Simulation summary

According to r2SCAN, CdScNpO6 [P-31c] has an electrons per atom (filled shells, Np 5f) of 3.5, a band centre from the valence band top (filled shells, Np 5f) of -2.02 eV, an electrons per atom (filled shells, O 2p) of 4.7 and a band centre from the valence band top (filled shells, O 2p) of -2.20 eV.
According to r2SCAN+rVV10, monoclinic UNaK₂Te₄ [P2/m] has a largest spin moment within a sphere of 1.72 μB.
At the r2SCAN level, orthorhombic In₄PtPdBa₂ [Amm2] shows a plasma frequency of 3.63 eV, a rms Fermi velocity of 5.79 ×10⁵ m/s, a resistivity times mean free path of 22.9 ×10⁻¹⁶ Ω m², a lowest plasma frequency of 3.54 eV, a highest plasma frequency of 3.69 eV and a resistivity times mean free path along best axis of 22.4 ×10⁻¹⁶ Ω m².
At the r2SCAN+rVV10 level, PdAu2Bi4 [C2/m] shows a mean Bader charge (Pd) of -0.41 e, a mean Bader charge (Au) of -0.63 e and a mean Bader charge (Bi) of 0.42 e.
At the r2SCAN+rVV10 level, orthorhombic RuK₂ONBr₅ [Pnma] shows a mean electron mass of 2.00 m_e.
At the r2SCAN level, Ti3GaC [P4/mbm] shows a nearest neighbours (Ti–C) of 2.08 Å and a nearest neighbours (Ti–Ga) of 2.76 Å.
According to r2SCAN+rVV10, monoclinic PaCa₃Na₂Se₆ [C2/m] has an energy above hull of 7 meV/atom, a cohesive energy of 4.62 eV/atom, a density of 4.68 g/cm³ and a formation energy with spin-orbit coupling of -1.949 eV/atom.
At the r2SCAN level, hexagonal PtPdSi [P6̄2m] shows an interband ε2 (0.5 eV) of 25, an interband ε2 (0.75 eV) of 7.1, an interband ε2 (1 eV) of 14, an interband ε2 (1.25 eV) of 29, an interband ε2 (1.5 eV) of 32 and an interband ε2 (2 eV) of 22.